{"compound": "Ga₃Al₂N₄P", "space_group": "Cm", "system": "point defect Hg_Al (site 1 of 2), 1 of 6 replaced", "method": "RS-DDH", "remark": "doubtful", "total spin moment per cell [μ_B]": 0.000, "largest atomic spin magnetic moment [μ_B]": 0.000}
{"compound": "cubic barium zirconate", "space_group": "Pm-3m", "system": "point defect Na_Zr, 1 of 8 replaced", "method": "PBEsol", "remark": "doubtful: the moment doesn't fit the electron count, so bands are partly filled on this k-mesh", "total spin moment per cell [μ_B]": 2.398, "largest atomic spin magnetic moment [μ_B]": 0.318}
{"compound": "Mg₅VO₆", "space_group": "C2/m", "system": "point defect N_O (site 2 of 2), 1 of 18 replaced", "method": "r²SCAN", "total spin moment per cell [μ_B]": 8, "largest atomic spin magnetic moment [μ_B]": 2.344}
{"compound": "ordered Mg₀.₇₅Hg₀.₂₅Se", "space_group": "P-43m", "system": "point defect Sb_Se, 1 of 16 replaced", "method": "PBEsol", "total spin moment per cell [μ_B]": 1, "largest atomic spin magnetic moment [μ_B]": 0.260}